First-principles data

Crystal & Symmetry & Case & Method & Remark & Result \\
\hline
B4C & Cm & interstitial Cu & r2SCAN meta-GGA & - & Bader charge of the Cu atom in charge state +1 0.49 e; Bader charge of the Cu atom in charge state -1 0.54 e \\
CuCl2(001) & - & top Cu atom (originally bonded to 4 Cl) carrying 2 I (the surface has 2 Cl fewer), 1.67 nm² cell & r2SCAN+rVV10 & a lower magnetic state may exist & q$_{Bader}$(Cu) 0.80 e; Q$_{Bader}$(ligands, total) -0.38 e; outward relaxation of the Cu atom 0.19 Å; shortest surface bond of the Cu atom 2.26 Å; no. of Cu-surface bonds left 2 \\